{"compound": "Ca₂ZnPAs", "space_group": "Cmc2₁", "method": "r2SCAN", "low-frequency dielectric constant": 16.1}
{"compound": "Ba₂ZrNbO₆", "space_group": "Fm3̄m", "system": "at a pressure of 4 GPa", "method": "optB88-vdW", "mean atomic volume [Å³ per atom]": 14.1}
{"compound": "ordered Mg₀.₅Zn₀.₅S₀.₇₅Te₀.₂₅", "space_group": "P3m1", "system": "at a pressure of 6 GPa", "method": "PET-MAD-S 1.6 (machine-learned potential)", "remark": "without LO-TO splitting", "maximum zone-center phonon frequency (no LO-TO splitting) [1/cm]": 448}
{"compound": "YPd₂Al", "space_group": "P6₃/mmc", "system": "+2.25% shear, axes [112̄0] and [11̄00]", "method": "HSE06", "computed band gap [eV]": 0.00}
{"compound": "MgHf2O5", "space_group": "Cmcm", "method": "MACE-MPA-0 (machine-learned potential)", "Debye temperature ΘD from the average sound velocity [K]": 416.4}
{"compound": "GaCl₂I", "space_group": "C2/m", "system": "at a pressure of 6 GPa", "method": "r2SCAN+D3(BJ)", "remark": "without LO-TO splitting", "maximum zone-center phonon frequency (no LO-TO splitting) [1/cm]": 434}
{"compound": "Sc₄In₂AlN₇", "space_group": "R3m", "method": "PBEsol", "hole effective mass (harmonic mean over directions) [m_e]": 0.517, "GH [GPa]": 129.1, "Hill-averaged Young's modulus [GPa]": 320.9, "single-crystal elastic constant C11 [GPa]": 402.9, "single-crystal elastic constant C12 [GPa]": 123.6}
{"compound": "SrZrO₂Te", "space_group": "P4mm", "method": "PBEsol", "remark": "doubtful: two programs disagree under PBEsol", "average κL at 300 K [W/(m·K)]": 7.670, "κL (⊥ c, 300 K) [W/(m·K)]": 9.375, "lattice thermal conductivity (κxx + κyy + κzz)/3 at 300 K with one isotope per element [W/(m·K)]": 7.772}
{"compound": "TaRu3", "space_group": "P63/mmc", "method": "PBEsol", "mean atomic volume [Å³ per atom]": 14.3}
{"compound": "Lu₂ZnTiO₆", "space_group": "R3̄", "system": "in the unit cell of La₂ZnTiO₆", "method": "r2SCAN", "lowest ω_opt(Γ) (< 0 if imaginary) [1/cm]": 102.4, "average high-frequency dielectric constant": 4.775, "mean long-wavelength refractive index": 2.185, "refractive index difference ne − no": 0.014}
{"compound": "GaB₂P₂Sb", "space_group": "P3m1", "method": "SevenNet-l3i5 (machine-learned potential)", "mean atomic volume [Å³ per atom]": 16.4}
{"compound": "Nb₄RuMo₃", "space_group": "P4/mmm", "method": "PBEsol", "mean density of states in a window of roughly ±0.2 eV centred on EF [states/eV per atom]": 0.628, "GH [GPa]": 88.76, "Hill-averaged Young's modulus [GPa]": 236.8, "single-crystal elastic constant C11 [GPa]": 402.9, "single-crystal elastic constant C12 [GPa]": 161.4, "single-crystal elastic constant C13 [GPa]": 148.6}